First-principles data

compound & symmetry & case & functional & remark & result \\
\hline
amorphous In-Zn oxide (In:Zn = 2:1) & - & H atom (neighbours In at 1.76 Å (which has 5 O), Zn at 1.84 Å (4 O); nearest O at 2.27 and 2.52 Å) at an O vacancy holding one H (charge -1; as H on metal; the missing O was bonded to 3 In and 1 Zn; nearest metals In at 1.9 Å, In at 2.1 Å, In at 2.6 Å, Zn at 2.7 Å and In at 2.9 Å) & HSE06 on r2SCAN geometries & such values missed their lab check, which had only other elements; a learned potential made the glass; it may ionize in a larger cell; metals trap two of the electrons, and in HSE06 such forms are almost never as stable as charge +1 & quadrupole coupling C_Q of ²H 0.052 MHz; field-gradient asymmetry η 0.34 \\
4H-SiC & P6$_3$mc & fluorine substitutional on carbon paired with interstitial fluorine ($\mathrm{F_{C}}$–$\mathrm{F_{i}}$), at a cubic (k) C lattice site, total spin moment 0 μB in the +2 charge state and 1 μB in the +1 charge state & HISS & such values missed their lab check & relaxation energy (charge +2, from the geometry of charge +1) 0.18 eV; Huang Rhys factor (charge +2, from the geometry of charge +1) 2.4; effective phonon energy (charge +2, along the +2/+1 configuration coordinate) 54 meV; relaxation energy (charge +1, from the geometry of charge +2) 0.17 eV; Huang Rhys factor (charge +1, from the geometry of charge +2) 2.3; effective phonon energy (charge +1, along the +2/+1 configuration coordinate) 51 meV \\
amorphous oxide with a metal composition of In:Ga:Zn = 3:2:1 & - & O atom (bonded to 1 In, 2 Ga and 1 Zn; 3.14 Å from the defect) at an O vacancy with one H 2.3 Å away (charge -1; as H on metal; the missing O was bonded to 2 In and 2 Ga; the metals nearest to the vacant site are In at 1.8 Å, Ga at 2.2 Å, In at 2.4 Å, Ga at 2.4 Å and In at 2.8 Å) & LAK on r2SCAN geometries & such values missed their lab check; a learned potential made the glass; metals trap two of the electrons, and in HSE06 such forms are almost never as stable as charge +1 & quadrupole coupling C_Q of ¹⁷O 3.04 MHz \\
NH$_2$/NH-terminated β-Si$_3$N$_4$(10$\bar{1}$0) (4.5 NH$_2$/nm², 4.5 NH/nm²) & - & etch step (*N)3Si(NH2) + HCl(g) → (*N)3SiCl + NH3(g) (HCl replacing NH2), 1.32 nm² slab model & transition-state theory on HSE06-D3(BJ)//r2SCAN+rVV10 with a ωB97M-V cluster correction & r2SCAN+rVV10 missed its lab check on barriers; a higher saddle may lie on the way; a lower path may exist; the saddle covers only a later part of the step & log10 of the rate of crossing the barrier in s⁻¹ (from the gas at 1 Torr, per free site, 600 °C) 1.5 \\
reaction Ru(CH3)Cp(CO)2* + H* → Ru(CH3)(CO)2* + CpH* on Ru(0001) precovered with 10.1 H per nm² & - & lateral cell area: 1.59 nm² & r2SCAN+rVV10//rev-vdW-DF2 & the same calculation in rev-vdW-DF2 missed its lab check on clean surfaces' barriers; the layer rearranges into a higher form than its reference, and a lower one may exist; the search may have missed a lower arrangement of the layer; the path may rise further; only an estimate, as no saddle converged & activation barrier from the separately adsorbed reactants 3.02 eV \\
zircon-type HfSiO$_4$ & - & vanadium substitutional on hafnium, lowest-energy configuration for each charge state & DFT-HSE06 & not checked against measurements & transition level above valence band (0/-1) 2.53 eV; pressure coefficient of the transition level's height above the valence band (0/-1) 35 meV/GPa; pressure coefficient of the transition level's depth below the conduction band (0/-1) -11 meV/GPa \\
product-side complex on the gas-phase ligand-exchange pathway from Ru(CH$_3$)Cl$_3$ + Al(CH$_3$)$_3$ to Ru(CH$_3$)$_2$Cl$_2$ + Al(CH$_3$)$_2$Cl & - & multiplicity: singlet & r2SCAN-D4//ωB97X-D3(BJ) & not checked against measurements; a ground state's spin is unsure & enthalpy at 298 K relative to the separated reactants -196.7 kJ/mol \\
AlN & - & zirconium substitutional on aluminum paired with an aluminum-site vacancy (ZrAl–VAl), charge -1, spin 1/2, about C1 symmetry, nucleus: Al with 4 N at 1.87 to 1.90 Å, 1.87 Å from the atom with the most spin & DD-PBE0 on HSE06 geometries & the sign means little, as η is near 1 & quadrupole coupling eQVzz/h of ²⁷Al 3.88 MHz \\
Pca2_1 Hf$_{0.5}$Zr$_{0.5}$O$_2$(111) ferroelectric capacitor with Pt(111) electrodes under short-circuit boundary conditions & - & 6 cation planes thick, ordered alloy, fcc Pt strained to fit the film, abrupt single-domain model, polarization counted from cubic fluorite, with 1/2 O added for each outermost cation at its top interface, polarized toward the top interface & TASK on r2SCAN+rVV10 geometries & not checked against measurements; an electrode reconstructed; the film became distorted at an interface; an electrode reconstructed in the reference capacitor & shift of the top interface's electron barrier from the stoichiometric interface's 1.34 eV \\
the product complex of the gas-phase ligand exchange Mo(N(CH3)2)4 + AlCl3 → Mo(N(CH3)2)3Cl + Al(N(CH3)2)Cl2 & - & singlet & PBE0-D3(BJ)//ωB97X-D3(BJ) (ωB97X-V for some structures) & not checked against measurements; spin-contaminated & enthalpy at 298 K relative to the separated reactants -180.1 kJ/mol \\
reaction 5 Al(CH3CH(CH2)CH3)3(g) + Ti(N(CH3)2)2Cl2(g) → Al3Ti(s) + 2 AlCl(g) + 15 CH3C(CH2)CH3(g) + 2 CH3NCH2(g) + 17/2 H2(g) & - & - & r2SCAN+rVV10//rev-vdW-DF2 & this method missed its lab check, putting depositions too far uphill & electronic reaction energy 18.12 eV; reaction free energy with each gas at 1 bar (200 °C) 0.58 eV; reaction free energy with each gas at 1 bar (300 °C) -2.52 eV; reaction free energy with each gas at 1 bar (400 °C) -5.64 eV \\
a Si dangling bond (backed by two O and one Si) with Al in place of the Si near the interface of SiO2 on Si0.75Ge0.25(110) strained to Si & - & 1.4 Å into the amorphous SiO2 from interface 1 & DFT-HSE06 & one site in one model & net spin moment (charge state 0) 0.00 μB; length of the Al atom's shortest bond, to O (charge state 0) 1.686 Å; intrinsic atomic orbital (IAO) charge of the Al atom (charge state 0) 1.16 e \\
gas-phase ion-pair formation e⁻ + CoCp(CO)(py) → Co(CO)(py)⁺ + Cp⁻ + e⁻ & - & py: pyridine & PBE0-D3(BJ)//ωB97X-D3(BJ) & not checked against measurements; the double hybrid and the other functionals disagree; a ground state's spin is unsure & thermochemical threshold energy at 0 K 6.55 eV \\
subsurface interstitial N under the stepped Rh(211) surface & - & 1.4 N atoms/nm², most stable site up to 2.15 Å deep & rev-vdW-DF2 & - & height of N above the clean surface's top atoms -0.86 Å; distance from N to the nearest Rh 1.82 Å; Bader charge of N -0.71 e \\
Ir(111) with 0.25 ML of O in fcc hollows, (2×2) & - & band of the C-C stretch of CH bonded to two C and Ru (mixed with the bend of CH bonded to two C and Ru; C-C stretch of CH2 bonded to two C; the highest in wavenumber of 4 such; one mode per cell) at the reacting site after the step Ru(EtCp)2 → C14H17Ru* + H* (Ru(EtCp)2 dissociates at a C-H bond of an ethyl's CH3), A$_{cell}$ = 1.0 nm² & r2SCAN+rVV10 & not checked against measurements; the product may have lower forms & infrared intensity (per cell, field normal to the surface) 0.3 km/mol \\
reaction Hf(NH2)(Cp)* → HfCp(NH)* + H* on Hf/N-terminated HfN(100) & - & - & RPBE//rev-vdW-DF2 & this method puts whole depositions too far uphill & reaction energy (each species adsorbed separately) -0.35 eV \\
MoSSe bilayer sliding from AbA BcB to AbA CaC stacking, lower layer S-Mo-Se and upper layer Se-Mo-S from the bottom & - & in-plane lattice strained -2% along both axes, site letters run upward, cations lowercase and anions uppercase & DFT (LDA) & not checked against measurements; the LDA lacks long-range dispersion & interlayer binding energy 11.96 meV/Å² \\
amorphous oxide with a metal composition of In:Ga:Zn = 10:1:1 & - & In atom (bonded to 5 O; 3.28 Å from the defect) at interstitial H (charge -1; as H on metal; nearest metals In at 1.8 Å, Zn at 2.7 Å, In at 2.9 Å, In at 3.3 Å and Ga at 3.3 Å) & LAK on r2SCAN geometries & such values missed their lab check, which had only other elements; a learned potential made the glass; the structure isn't a minimum in HSE06; usually not the lowest form at this charge & quadrupole coupling C_Q of ¹¹⁵In 172 MHz \\
decomposition of adsorbed SiH$_2$Cl$_2$ to adsorbed SiHCl$_2$ and adsorbed H on silicon-terminated TaSi$_2$(10$\bar{1}$2) with 11.8 preadsorbed silicon atoms per square nanometer & - & lateral cell area: 1.53 nm² & RPBE//rev-vdW-DF2 & - & reverse activation barrier from the separately adsorbed products 2.08 eV; energy of the transition state relative to the gas-phase reactant 1.14 eV \\
aqueous cleavage of the Ge-Ge bond of Ge(OGeH3)(GeH3)2-GeH3 (a cluster model of germanium under its native oxide) by F⁻ & - & 1 M etchant, +3 explicit H2O, direct reaction, no adduct formed & ωB97M-V/SMD//B3LYP-D4 & this method missed its lab check; no saddle was found, so a constrained structure stands in for it & electronic energy of the first transition state relative to the separated reactants (Ge-F forms and Ge-Ge breaks) 45.8 kJ/mol \\
the gas-phase protolysis Sn(CH3)4 + CH3C(O)OH → Sn(CH3C(O)O)(CH3)3 + CH4 & - & - & transition-state theory with Eckart tunneling on ωB97M-V//ωB97X-D3(BJ) & this method missed its lab check on rates & log10 of the reaction probability per collision (100 °C, high-pressure limit) -19.2; log10 of the reaction probability per collision (200 °C, high-pressure limit) -16.3; log10 of the reaction probability per collision (300 °C, high-pressure limit) -14.4; log10 of the reaction probability per collision (400 °C, high-pressure limit) -13.0 \\
cubic Y$_2$O$_3$ & Ia$\bar{3}$ & germanium substitutional on yttrium paired with an oxygen-site vacancy (GeY–VO), lowest-energy configuration for each charge state & DFT-HSE06 & not checked against measurements & change in formation energy at a hydrostatic volume change of +1.5% (charge +3, Fermi level at the valence band top) 74 meV; change in formation energy at +2% biaxial strain in the (001) plane in the most favourable orientation (charge +3, Fermi level at the valence band top) 204 meV; change in formation energy at -1% strain under uniaxial stress along [110] in the most favourable orientation (charge +3, Fermi level at the valence band top) -59 meV; change in formation energy at +1% strain under uniaxial stress along [110] in the most favourable orientation (charge +3, Fermi level at the valence band top) -4 meV \\
Si$_{0.5}$Ge$_{0.5}$(100) with Si–OH and Ge–H on every dimer, alternating sides along the dimer row & - & Cl atom (bonded to Al; one of 3 alike) of intact adsorbed AlCl3, surface concentration Γ = 0.82 nm⁻² & PBEsol ΔSCF on r2SCAN+rVV10 geometries & its lab check passed, but had no case like this; one random arrangement of the alloy & core-level Cl 2p3/2 binding energy (from the vacuum level of the adsorbate-free surface, calibrated to one measured line) 203.82 eV \\
gaseous Pd(OH)(dmap) & - & name: (1-dimethylamino-2-propoxo)(hydroxo)palladium & binary-encounter-Bethe (BEB) theory on G0W0 levels//ωB97X-D3(BJ) & not checked against measurements & electron-impact ionization rate coefficient (Maxwellian electrons, kT = 2 eV) 9.4e-16 m³/s; electron-impact ionization rate coefficient (Maxwellian electrons, kT = 3 eV) 6.5e-15 m³/s; electron-impact ionization rate coefficient (Maxwellian electrons, kT = 5 eV) 3.9e-14 m³/s; electron-impact ionization rate coefficient (Maxwellian electrons, kT = 10 eV) 1.9e-13 m³/s \\
Zn$_3$MgSe$_4$ & P$\bar{4}$3m & germanium substitutional on selenium (GeSe), alloy with ordered site occupancies & G0W0@r2SCAN + r2SCAN relaxation energies & a charge may not be stable; the host's gap may be too narrow; not converged with the cell's size; not checked against measurements & transition level above valence band (-1/-2) 2.89 eV \\
amorphous MgSiO$_3$ network & - & reaction Si-O + H2 → Si-H + H-O of one molecule with one Si-O bond, attack on Si with 4 O ligands, at one bond of length 1.65 Å selected for a low TS, leaving O attached to 1 Si and 2 Mg at 93° and 113° relative to the bond & PBE0-D3(BJ) on r2SCAN+rVV10 geometries & not checked against measurements; a learned potential made the glass; the search is unsure in glasses with a metal & energy of the molecule beside the bond before it reacts (relative to the free gas and the empty glass) 0.07 eV \\
gas-phase Co(acac)2 + CH$_3$OH ⟶ Co(CH$_3$O)(acac) + H(acac) & - & Hacac: acetylacetone (enol), acac: acetylacetonate & r2SCAN-D4//ωB97X-D3(BJ) & the same calculation in ωB97M-V missed its lab check on transition metals' reaction enthalpies & reaction enthalpy at 298 K 109.1 kJ/mol \\
hydroxylated wurtzite ZnO(10$\bar{1}$0) with 3.0 terminal OH, 3.0 bridging OH and 3.0 H$_2$O per nm² & - & N atom (in C4H13N2Si; bonded to 2 C and Si; accepting an H bond from O) of the adsorbed product of the step O-H* + SiH(NMe2)3 → O-SiH(NMe2)2* + HNMe2, surface concentration Γ = 0.75 nm⁻² & r2SCAN ΔSCF on r2SCAN+rVV10 geometries & not checked against measurements; the product may have lower forms & core-level N 1s binding-energy shift (relative to N bonded to 2 C and Si in gaseous SiH(NMe2)3) -0.15 eV; initial-state part of the N 1s shift (relative to N bonded to 2 C and Si in gaseous SiH(NMe2)3) 0.81 eV; final-state (screening) part of the N 1s shift (relative to N bonded to 2 C and Si in gaseous SiH(NMe2)3) -0.96 eV \\
the gas-phase protolysis Sn(CH3)2Cl2 + HCl → Sn(CH3)Cl3 + CH4 & - & - & ωB97M-V//ωB97X-D3(BJ) & - & Eckart tunneling factor at the highest transition state (100 °C) 2.7; Eckart tunneling factor at the highest transition state (200 °C) 1.8; Eckart tunneling factor at the highest transition state (300 °C) 1.5; Eckart tunneling factor at the highest transition state (400 °C) 1.3 \\
pristine (010) facet of Pnma NiSi (smallest lattice constant b) & - & C atom (bonded to 3 H and Al, and to Ni of the surface) of intact adsorbed AlMe2(OiPr), surface concentration Γ = 0.44 nm⁻² & PBEsol ΔSCF on r2SCAN+rVV10 geometries & its lab check passed, but had no case like this; the thin slab distorts; the surface is metastable, as it has a lower form; at best metastable, as a reacted form is lower & core-level C 1s binding energy (from the Fermi level, calibrated to one measured line) 283.70 eV \\
bilayer of HfSSe (Se-Hf-S from the bottom) on HfSSe (S-Hf-Se from the bottom) sliding from AbC AbC to AbC BcA stacking & - & stacking order: bottom → top, anions: uppercase & optB86b-vdW & not checked against measurements & lattice constant (fixed at the lone layer's) 3.669 Å \\
gas-phase reaction LaCp2Et → LaCp2 + Et & - & - & ωB97M-V//PBE0-D3(BJ) & not checked against measurements & Gibbs energy of reaction at 700 K and 1 bar 140 kJ/mol \\